## wurtzite GaSb (P63mc), electrons
r2SCAN + SOC results
remark: The undoped crystal's own electrons and holes change the coefficient by 10 μV/K or more up to 10¹⁸ per cm³ at 600 K and up to 10¹⁹ at 900 K, and the second set's often at heavier doping and lower temperature too. Those values hang on the gap, and on giving electrons and holes the same relaxation time. r2SCAN usually makes a gap too narrow. HSE06 gives these bands a gap of 0.50 eV
S (300 K, doping 1e+18 cm⁻³): -292 μV/K
S (300 K, doping 1e+19 cm⁻³): -120 μV/K
S (300 K, doping 1e+20 cm⁻³): -75 μV/K

## sulvanite-type Cu3TaS4, hole carriers
HSE06 + SOC results
S (300 K, doping 1e+18 cm⁻³): 576 μV/K
S (300 K, doping 1e+19 cm⁻³): 381 μV/K
S (300 K, doping 1e+20 cm⁻³): 206 μV/K
S (300 K, doping 1e+21 cm⁻³): 74 μV/K

## orthorhombic CuNbS3 (No. 62), conduction-band electrons
r2SCAN + SOC results
remark: The undoped crystal's own electrons and holes change the coefficient by 10 μV/K or more up to 10¹⁹ per cm³ at 600 K and up to 10²⁰ at 900 K, and the second set's often at heavier doping and lower temperature too. Those values, of which some even have their sign reversed, hang on the gap, and on giving electrons and holes the same relaxation time. r2SCAN usually makes a gap too narrow. HSE06 gives these bands a gap of 1.01 eV
S (300 K, doping 1e+18 cm⁻³): -636 μV/K
S (300 K, doping 1e+19 cm⁻³): -438 μV/K
S (300 K, doping 1e+20 cm⁻³): -244 μV/K
S (300 K, doping 1e+21 cm⁻³): -75 μV/K

## triclinic C16H16CdN6O8 (No. 2), hole carriers
HSE06 + SOC results
S (300 K, doping 1e+18 cm⁻³): 707 μV/K
S (300 K, doping 1e+19 cm⁻³): 509 μV/K
S (300 K, doping 1e+20 cm⁻³): 309 μV/K
S (300 K, doping 1e+21 cm⁻³): 99 μV/K

## C10H16O10Zn (P-1), holes
r2SCAN + SOC results
remark: The holes are so heavy that they may hop rather than move in bands, which the calculation assumes
S (300 K, doping 1e+18 cm⁻³): 682 μV/K
S (300 K, doping 1e+19 cm⁻³): 483 μV/K
S (300 K, doping 1e+20 cm⁻³): 285 μV/K
S (300 K, doping 1e+21 cm⁻³): 95 μV/K

## rock-salt CaS (No. 225), hole carriers
r2SCAN + SOC results
S (300 K, doping 1e+18 cm⁻³): 526 μV/K
S (300 K, doping 1e+19 cm⁻³): 330 μV/K
S (300 K, doping 1e+20 cm⁻³): 159 μV/K
S (300 K, doping 1e+21 cm⁻³): 57 μV/K

## beta-quartz-type BeF2, hole carriers
HSE06 + SOC results
remark: The holes are so heavy that they may hop rather than move in bands, which the calculation assumes
S (300 K, doping 1e+18 cm⁻³): 849 μV/K
S (300 K, doping 1e+19 cm⁻³): 651 μV/K
S (300 K, doping 1e+20 cm⁻³): 453 μV/K
S (300 K, doping 1e+21 cm⁻³): 256 μV/K

## tetragonal KInTe2 (No. 140), hole carriers
r2SCAN + SOC results
remark: The undoped crystal's own electrons and holes change the coefficient by 10 μV/K or more up to 10¹⁸ per cm³ at 900 K, and the second set's often at heavier doping and lower temperature too. Those values hang on the gap, and on giving electrons and holes the same relaxation time. r2SCAN usually makes a gap too narrow. HSE06 gives these bands a gap of 1.58 eV
S (300 K, doping 1e+18 cm⁻³): 588 μV/K
S (300 K, doping 1e+19 cm⁻³): 390 μV/K
S (300 K, doping 1e+20 cm⁻³): 197 μV/K
S (300 K, doping 1e+21 cm⁻³): 55 μV/K

## orthorhombic Rb2As3 (No. 69), conduction-band electrons
r2SCAN + SOC results
remark: The undoped crystal's own electrons and holes change the coefficient by 10 μV/K or more up to 10¹⁸ per cm³ at 600 K and up to 10¹⁹ at 900 K, and the second set's often at heavier doping and lower temperature too. Those values, of which some even have their sign reversed, hang on the gap, and on giving electrons and holes the same relaxation time. r2SCAN usually makes a gap too narrow. HSE06 gives these bands a gap of 0.93 eV
S (300 K, doping 1e+18 cm⁻³): -520 μV/K
S (300 K, doping 1e+19 cm⁻³): -324 μV/K
S (300 K, doping 1e+20 cm⁻³): -149 μV/K
S (300 K, doping 1e+21 cm⁻³): -78 μV/K

## tetragonal Bi2Cu2O2TeSe (No. 99), conduction-band electrons
r2SCAN + SOC results
remark: The undoped crystal's own electrons and holes change the coefficient by 10 μV/K or more up to 10¹⁹ per cm³ at 300 K, up to 10²⁰ at 600 K and up to 10²⁰ at 900 K, and the second set's often at heavier doping and lower temperature too. Those values, of which some even have their sign reversed, hang on the gap, and on giving electrons and holes the same relaxation time. r2SCAN usually makes a gap too narrow. HSE06 gives these bands a gap of 0.25 eV
S (300 K, doping 1e+18 cm⁻³): 14 μV/K
S (300 K, doping 1e+19 cm⁻³): -24 μV/K
S (300 K, doping 1e+20 cm⁻³): -59 μV/K
S (300 K, doping 1e+21 cm⁻³): -38 μV/K

## monoclinic BaSnS2 (No. 14), hole carriers
HSE06 + SOC results
S (300 K, doping 1e+18 cm⁻³): 465 μV/K
S (300 K, doping 1e+19 cm⁻³): 271 μV/K
S (300 K, doping 1e+20 cm⁻³): 112 μV/K
S (300 K, doping 1e+21 cm⁻³): 47 μV/K

## trigonal SrBi2O6 (No. 162), hole carriers
r2SCAN + SOC results
remark: The holes are so heavy that they may hop rather than move in bands, which the calculation assumes
S (300 K, doping 1e+18 cm⁻³): 768 μV/K
S (300 K, doping 1e+19 cm⁻³): 570 μV/K
S (300 K, doping 1e+20 cm⁻³): 372 μV/K
S (300 K, doping 1e+21 cm⁻³): 181 μV/K

## orthorhombic SnO2 (No. 60), conduction-band electrons
HSE06 + SOC results
S (300 K, doping 1e+18 cm⁻³): -304 μV/K
S (300 K, doping 1e+19 cm⁻³): -128 μV/K
S (300 K, doping 1e+20 cm⁻³): -35 μV/K

## orthorhombic BaYCuSe3 (No. 63), conduction-band electrons
HSE06 + SOC results
S (300 K, doping 1e+18 cm⁻³): -418 μV/K
S (300 K, doping 1e+19 cm⁻³): -226 μV/K
S (300 K, doping 1e+20 cm⁻³): -76 μV/K

## bridgmanite (MgSiO3) (No. 62), conduction-band electrons
HSE06 + SOC results
S (300 K, doping 1e+18 cm⁻³): -386 μV/K
S (300 K, doping 1e+19 cm⁻³): -196 μV/K
S (300 K, doping 1e+20 cm⁻³): -60 μV/K

## orthorhombic MgZnS2 (No. 26), hole carriers
r2SCAN + SOC results
S (300 K, doping 1e+18 cm⁻³): 622 μV/K
S (300 K, doping 1e+19 cm⁻³): 425 μV/K
S (300 K, doping 1e+20 cm⁻³): 238 μV/K
S (300 K, doping 1e+21 cm⁻³): 94 μV/K

## triclinic Sr3Ge2B6O16 (No. 2), conduction-band electrons
r2SCAN + SOC results
S (300 K, doping 1e+18 cm⁻³): -432 μV/K
S (300 K, doping 1e+19 cm⁻³): -239 μV/K
S (300 K, doping 1e+20 cm⁻³): -84 μV/K
S (300 K, doping 1e+21 cm⁻³): -18 μV/K

## hexagonal Ba3As2P (No. 189), hole carriers
HSE06 + SOC results
S (300 K, doping 1e+18 cm⁻³): 471 μV/K
S (300 K, doping 1e+19 cm⁻³): 278 μV/K
S (300 K, doping 1e+20 cm⁻³): 119 μV/K
S (300 K, doping 1e+21 cm⁻³): 67 μV/K

## tetragonal ZnIn2GeN4 (No. 121), conduction-band electrons
HSE06 + SOC results
S (300 K, doping 1e+18 cm⁻³): -242 μV/K
S (300 K, doping 1e+19 cm⁻³): -86 μV/K
S (300 K, doping 1e+20 cm⁻³): -24 μV/K

## orthorhombic Ba3ThSe7 (No. 44), hole carriers
HSE06 + SOC results
S (300 K, doping 1e+18 cm⁻³): 556 μV/K
S (300 K, doping 1e+19 cm⁻³): 361 μV/K
S (300 K, doping 1e+20 cm⁻³): 191 μV/K
S (300 K, doping 1e+21 cm⁻³): 67 μV/K

## InSiP3 (Pnma), electrons
r2SCAN + SOC results
remark: The undoped crystal's own electrons and holes change the coefficient by 10 μV/K or more up to 10¹⁸ per cm³ at 300 K, up to 10¹⁹ at 600 K and up to 10²⁰ at 900 K, and the second set's often at heavier doping and lower temperature too. Those values hang on the gap, and on giving electrons and holes the same relaxation time. r2SCAN usually makes a gap too narrow. HSE06 gives these bands a gap of 0.50 eV
S (300 K, doping 1e+18 cm⁻³): -292 μV/K
S (300 K, doping 1e+19 cm⁻³): -260 μV/K
S (300 K, doping 1e+20 cm⁻³): -113 μV/K
S (300 K, doping 1e+21 cm⁻³): -39 μV/K

## tetragonal AgZn2GaTe4 (No. 121), hole carriers
r2SCAN + SOC results
S (300 K, doping 1e+18 cm⁻³): 448 μV/K
S (300 K, doping 1e+19 cm⁻³): 258 μV/K
S (300 K, doping 1e+20 cm⁻³): 101 μV/K
S (300 K, doping 1e+21 cm⁻³): 32 μV/K

## LiCaAlN2 (P21/c), holes
HSE06 + SOC results
S (300 K, doping 1e+18 cm⁻³): 650 μV/K
S (300 K, doping 1e+19 cm⁻³): 452 μV/K
S (300 K, doping 1e+20 cm⁻³): 262 μV/K
S (300 K, doping 1e+21 cm⁻³): 114 μV/K

## Dy2O2Te (I4/mmm), electrons
r2SCAN + SOC results
remark: The undoped crystal's own electrons and holes change the coefficient by 10 μV/K or more up to 10¹⁸ per cm³ at 900 K, and the second set's often at heavier doping and lower temperature too. Those values hang on the gap, and on giving electrons and holes the same relaxation time. r2SCAN usually makes a gap too narrow. In the DFT code and without spin-orbit coupling, HSE06 gives these bands a gap of 1.68 eV
S (300 K, doping 1e+18 cm⁻³): -634 μV/K
S (300 K, doping 1e+19 cm⁻³): -436 μV/K
S (300 K, doping 1e+20 cm⁻³): -237 μV/K
S (300 K, doping 1e+21 cm⁻³): -55 μV/K